Calculated properties

| Formula | Symmetry | Case | Theory | Remark | Result |
|---|---|---|---|---|---|
| interstitial F near the a-Al₂O₃/a-InGaZnO₄ interface | - | 0.2 Å into the amorphous Al2O3 from interface 1, bonded to 2 Al at charge +1, bonded to 3 Al at charge -1, Fermi level at the VBM of amorphous InGaZnO4, against F2 molecules | HISS | one site in one model; not checked against measurements | formation energy of the -1 charge state 0.45 eV |
| reaction SiHCl3* → SiCl3* + H* on Si-terminated CoSi2(111) precovered with 2.7 Me-amd per nm² | - | 1.49 nm² cell, Me-amd: N,N'-dimethylacetamidinate | r2SCAN+rVV10//rev-vdW-DF2 | the same calculation in rev-vdW-DF2 missed its lab check on clean surfaces' barriers; the layer has a lower arrangement that the search missed; the barrier may be too low, as DFT didn't follow the whole path | forward barrier Ea,fwd, referenced to the adsorbed reactant 0.56 eV; transition-state energy referenced to the vapor-phase reactant 0.11 eV |
| pre-reactive complex for the oxidative addition reaction PtCl₂(CO)₂ + HF → PtHCl₂F(CO)₂ in the gas phase | - | spin singlet | r2SCAN-D4//ωB97X-D3(BJ) | not checked against measurements | ΔH(298 K) relative to separated reactants -25.8 kJ mol⁻¹ |
| adsorbate-free Co (0001) facet | - | surface Co atom (bonded to 9 Co, and to 2 C of the adsorbate; 0.2 Å above the adsorbate-free surface's top heavy atom) beside intact adsorbed Mo(C6H6)2, adsorbed at a surface density of 1.19 × 10¹⁴ per cm² | RPBE ΔSCF on r2SCAN+rVV10 geometries | its lab check passed, but had no case like this; partly dissociated, with a bond stretched by over 18%; about the mean of a spin-split line | XPS chemical shift of Co 2p3/2 from the substrate component -0.16 eV |
| amorphous InGaZnO_x (In/Ga/Zn molar ratio 10/1/1) | - | O atom (bonded to 3 In and 1 Zn; 3.30 Å from the defect) at interstitial H (charge +1; as a hydroxyl; nearest metals Zn at 2.5 Å, In at 2.8 Å, In at 2.9 Å, In at 3.0 Å and In at 3.0 Å) | HSE06 on r2SCAN geometries | such values missed their lab check; a learned potential made the glass; the structure isn't a minimum in HSE06; includes a lasting rearrangement of the glass | C_Q(¹⁷O) 2.04 MHz |
| H-covered AlN(0001̄) | - | neutral Sb atom on N's site, H atop 3 of 4 outermost atoms, 1.00 nm² lateral cell | HSE06-D3(BJ)//r2SCAN+rVV10 | r2SCAN+rVV10 missed its lab check; includes a rearrangement of the surface | segregation energy from the fifth atomic layer to the top atomic layer (a covered site) (negative if favourable) -3.59 eV; segregation energy from the fifth atomic layer to the top atomic layer (a threefold site) (negative if favourable) -5.20 eV; energy change on moving the atom from the fifth to the third atomic layer, negative if favourable -0.21 eV |
| amorphous Al₂O₃ with a surface OH density of 7.2 nm⁻² | - | O atom (bonded to C and Ti, and to Al of the surface; O-C 1.44 Å, O-Ti 1.99 Å, O-surface Al 1.89 Å) of intact adsorbed Ti(OiPr)4, adsorbed at a surface density of 0.45 × 10¹⁴ per cm² | HSE06 ΔSCF on r2SCAN+rVV10 geometries | its lab check passed, but had no case like this; one small patch, and a learned potential made the glass; the surface is metastable, as it has a lower form; a bond of the surface opens | O 1s BE (vs. E_vac of the adsorbate-free surface, one-point calibration to experiment) 536.84 eV; XPS chemical shift of O 1s from the substrate component 0.85 eV |
| gaseous SnH(OH)2 | - | name: hydridodihydroxotin | binary-encounter-Bethe (BEB) theory on G0W0 levels//ωB97X-D3(BJ) | this method missed its lab check | peak value of the total electron ionisation cross-section Q_ion 8.44 Å² |
| GaN(112̄0) surface without adsorbates | - | neutral S atom on N's site, slab model with a 1.14 nm² lateral cell | r2SCAN+rVV10 | - | average bond length between S in the outermost atomic layer and its host neighbors 2.32 Å; bond length averaged over all bonds from a second-atomic-layer S atom to the host lattice 2.32 Å; mean distance from S in the third atomic layer to its bonded host neighbours 2.27 Å; average sulfur–host bond distance in the fourth atomic layer 2.27 Å; average sulfur–host bond distance in the fifth atomic layer 2.26 Å |
| monoclinic O₂Zr | - | pair made of Hf on the Zr site and Si on the Zr site, C1 geometry, q = -1 | HSE06 at r2SCAN's lattice | - | mean separation of the defect's silicon atom from 3 neighbouring oxygen atoms 1.668 Å |
| orthorhombic MoN | Pnma | interstitial P (Pᵢ) diffusion, in its equilibrium configuration P kicks out a host N atom and occupies its site | RPBE on rescaled r2SCAN geometries | not checked against measurements; the small cell strains the interstitial, raising its energy; the small cell strains the saddle, raising its energy; a lower path may have been missed; reaching this path from the most stable site may cost more | migration energy for three-dimensional diffusion excluding zero-point energy 3.79 eV; ZPE-corrected 3D migration barrier (ZPE from r2SCAN) 3.78 eV |
| BN | - | recoiling N atom, hexagonal BN structure, atom with 3 B neighbours, 192 atoms at 0 K, lattice from r2SCAN+rVV10, recoil direction [0.16 -1 0.84 0.47] (60° from a bond), passing 1.0 Å from the N atom 4.2 Å along the path | r2SCAN molecular dynamics | not checked against measurements; from the kinematics of one head-on collision with a free atom | threshold H ion energy for any lasting displacement damage 94.6 eV; threshold He ion energy for any lasting displacement damage 34.3 eV; threshold B ion energy for any lasting displacement damage 24.1 eV; threshold F ion energy for any lasting displacement damage 24.3 eV; threshold Ar ion energy for any lasting displacement damage 30.8 eV; threshold As ion energy for any lasting displacement damage 44.6 eV |
| the reaction AlH(CH3)2* → AlH(CH3)* + CH3* on Al/Ni-terminated NiAl(110) precovered with 5.3 CH3 per nm² | - | 0.94 nm² cell | harmonic transition-state theory on rev-vdW-DF2 | this method missed its lab check on clean surfaces' barriers | log10 k_fwd (s⁻¹) at 200 °C 6.8; log10 k_fwd (s⁻¹) at 300 °C 7.8; log10 k_fwd (s⁻¹) at 400 °C 8.5; 300 °C reverse rate constant per site at unit coverages, log10(k/s⁻¹) 10.1; log10 of the reactive sticking coefficient at 300 °C, neglecting site blocking by the layer 0.0 |
| monoclinic HfO₂ | P2₁/c | Rh on the Hf site, charge 0, spin 1/2, about C1 symmetry, nucleus: O with 1 Rh at 1.96 Å and 2 Hf at 2.07 to 2.09 Å, 1.96 Å from the atom with the most spin | PBEsol on HSE06 geometries | - | isotropic ¹⁷O HFCC -1.16 MHz; ¹⁷O anisotropic hfi parameter (A∥ − a)/2 -3.72 MHz; ¹⁷O NQCC -5.93 MHz; ∫(ρ↑ − ρ↓) dV over the atom's Voronoi cell 0.013 electrons |
| P21/c monoclinic phase of Hf₀.₅Zr₀.₅O₂ with Ba dopants on 6.25% of cation sites and W co-dopants on 6.25% | - | fully relaxed Hf₁₄Zr₁₄Ba₂W₂O₆₄ supercell, one special quasi-random structure | r2SCAN+rVV10 | not checked against measurements | energy referenced to the polar Pca21 structure -21.0 meV per formula unit |
| surface reaction MoI* + H* → Mo* + HI* on the Si-terminated Mo₅Si₃(110) surface | - | - | rev-vdW-DF2 | this method missed its lab check; the path's real top is probably higher; only an estimate, as no saddle converged | ETS − EIS, with the reactants adsorbed separately as the initial state 2.81 eV |
| hexagonal AlCV₂ | P6₃/mmc | vacancy-assisted Pt migration, replacing aluminum, with an aluminum-site vacancy as its partner | r2SCAN | - | Pt magnetic moment in the lowest-energy configuration 0 μ_B; ΔV_rel (ground state) 0.9 Å3; closest Pt-V contact in the lowest-energy structure 2.72 Å; closest Pt-Al contact in the lowest-energy structure 2.73 Å |
| an N dangling bond (backed by three Ga) with S in place of the N near the interface of HfO2 on GaN(0001) | - | 1.2 Å into the GaN from interface 2, the N face, (000-1), of GaN against HfO2 | HSE06 | one site in one model; shallow levels aren't counted | stable charge state across the GaN band gap 0.00 e |
| amorphous InGaZnO4 with 6.9 OH per nm² | - | band of the O-H stretch of hydrogen-bonded OH bonded to Ga and In (one mode per cell) at the reacting site before the step O-H* + O-AlCl2* → (O)2AlCl* + HCl (earlier: AlCl3 monomer binds at O-H and loses Cl as HCl), 1.2 nm² cell | PBEsol | one small patch, and a learned potential made the glass; other bonds also changed, which the equation doesn't show | d_avg of the bonds involved in the stretching mode 1.003 Å |
| short-circuited metal-ferroelectric-metal capacitor of P4mm PbTiO₃(001) with RuO₂-terminated SrRuO₃(001) as the metal | - | 17 cation planes thick, PbO-terminated, cubic perovskite SrRuO₃ electrodes strained to the film, abrupt single-domain model, with Ca replacing all outermost cations at the top interface, P pointing away from the top interface, planes counted from the top interface | r2SCAN+rVV10 | not checked against measurements | Bader charge averaged over the cations in cation plane 13 1.44 e; Bader charge averaged over the cations in cation plane 14 2.31 e; Bader charge averaged over the cations in cation plane 15 1.43 e; Bader charge averaged over the cations in cation plane 16 2.30 e; Bader charge averaged over the cations in cation plane 17 1.44 e |
| AsO(C₆H₄O₂)(OH)²⁻ ion in water solution | - | trigonal pyramidal, singlet, ligand bound by 1 phenolic O; ligand, in any protonation state: catecholate | B3LYP-D4/C-PCM with 12 explicit outer waters | - | mean As–O bond length to the ligand's phenol group 1.894 Å; average As=O bond length 1.723 Å; mean As–OH bond distance 1.850 Å; number of H-bonds donated by the solute to the outer waters 0.00; no. of H-bonds accepted from outer H₂O 8 |
| HfO₄Zr | Pc | pair made of F on the O site and F on the O site, polar orthorhombic phase, Hf and Zr in alternate (001) planes, charge +1, spin 1/2, on the O site with 1 Hf and 2 Zr at a mean 2.11 Å and the O site with 2 Hf and 1 Zr at a mean 2.11 Å, about C1 symmetry, nucleus: Zr with 7 O at 2.06 to 2.26 Å, 3.42 Å from the atom with the most spin | PBEsol on HSE06 geometries | not checked against measurements; this charge is never the stable one | e²qQ/h (⁹¹Zr) -21.7 MHz |
| adsorbed CHCF₂ on Ir(100) | - | - | optB88-vdW//rev-vdW-DF2 | the same calculation in rev-vdW-DF2 missed its lab check | energy of formation from CH₄(g), HF(g) and H₂(g) 2.49 eV |
| a shorted capacitor of wurtzite Al0.75Y0.25N (0001) between Co(0001) electrodes | - | 8 cation planes thick, ordered alloy with zigzag chains of the rarer cation, hcp Co strained to fit the film, abrupt single-domain model, at the interface that the polarization points toward | r2SCAN+rVV10 | not checked against measurements | distance between the film's outermost cation plane and the first electrode plane 2.38 Å; vertical buckling in the electrode's terminating layer at the interface 0.52 Å; Bader charge per unit area of the electrode half nearer the interface -4.33 e/nm²; mean magnetic moment in the electrode's first plane 1.82 μB; Bader atomic charge averaged over the film's outermost N atoms -2.25 e; maximum protrusion of film nitrogen beyond the film's outermost cations -0.20 Å |
| dication [Mo(C₅H₇O₂)(H₂O)₄]²⁺ in water | - | octahedral, quartet, ligand bound by 2 carbonyl O; ligand, in any protonation state: acetylacetonate | ωB97M-V/SMD//B3LYP-D4 with no outer waters | - | lowest Wiberg bond order from Mo to the ligand's carbonyl O 0.51; highest Wiberg bond order from Mo to the ligand's carbonyl O 0.52; minimum Mo–water Wiberg bond order 0.31; WBI_max(Mo–OH₂) 0.35 |
| Sn–O bond cleavage in Sn(CH₃)₂(OH)-OSn(OH)₂CH₃ (tin-oxo photoresist cluster model) by HF in aqueous solution | - | explicit solvation by 3 further H2O, 1 mol dm⁻³ etchant, mechanism in which the metal first coordinates the new ligand | LC-ωPBE-D3(BJ)/SMD//B3LYP-D4 | this method missed its lab check; no saddle was found, so a constrained structure stands in for it; includes the metal's uptake of water; the metal may hold too few waters; forms with a further bridge, which can be much lower, were left out | Gibbs energy of the third transition state relative to the separated reactants (Sn-O forms and Sn-O breaks, 25 °C) -5.3 kJ/mol |
| zinc-blende AsGa | - | pair made of As on the Ga site and Be on the Ga site, charge 0, Cs symmetry, local vibrational mode: the 3rd highest of 3 | r2SCAN | - | fractional contribution of the defect's beryllium atom to the kinetic energy of the mode 0.93; normalized kinetic energy distribution (KED) weight in the mode for a neighboring As atom 2.30 Å away from the defect's Be 0.03; normalized kinetic energy distribution (KED) weight in the mode for a neighboring As atom 2.29 Å away from the defect's Be 0.02; angular deviation from ⟨110⟩ of the motion of the beryllium atom in the defect 13 degrees |
| otherwise adsorbate-free β2(2×4) InAs(001) | - | reaction C2H5* → C2H5(g) (desorption of a radical) at a surface As atom, a neighbouring As bears nothing, the dimer is a top one, 2.96 nm² cell | r2SCAN+rVV10 | not checked against measurements | desorption energy 1.45 eV |
| gas-phase ion-pair formation e⁻ + Al(OH)(Me-amd)2 → Al(Me-amd)2⁺ + OH⁻ + e⁻ | - | Me-amd: N,N'-dimethylacetamidinato | ωB97M-V//ωB97X-D3(BJ) | not checked against measurements | thermodynamic threshold energy at 0 K 7.51 eV |
| cubic Ta | Im3̄m | Co–vacancy pair, in the most stable geometry along its diffusion pathway | r2SCAN | the same calculation in PBEsol missed its lab check | relaxation volume -15.8 Å3 |
| the gas-phase protolysis Ni(tmeda)ClF + HF → Ni(tmeda)F2 + HCl | - | tmeda: tetramethylethylenediamine | PBE0-D3(BJ)//ωB97X-D3(BJ) | the same calculation in ωB97M-V missed its lab check on transition metals' reaction enthalpies | enthalpy change from reactants to products at 298 K 64.1 kJ mol⁻¹ |
| amorphous In-Ga mixed oxide with a molar In-to-Ga ratio of 1:5 | - | Ga atom (bonded to 5 O; 3.70 Å from the defect) at an O vacancy (charge 0; the missing O was bonded to 3 Ga; nearest metals Ga at 1.5 Å, Ga at 1.8 Å, Ga at 2.4 Å, Ga at 2.9 Å and In at 3.6 Å) | HSE06 on r2SCAN geometries | such values missed their lab check; a learned potential made the glass | ⁷¹Ga C_Q 19.2 MHz |